Simulation summary

Within LDA+U, MgZnSeTe (Cc) (remark: doubtful: it includes the strain energy of another functional's geometry) is found to have an energy relative to the composition-weighted average of Zn2SeTe and Mg2SeTe in their I-42d forms of 11.04 meV per atom.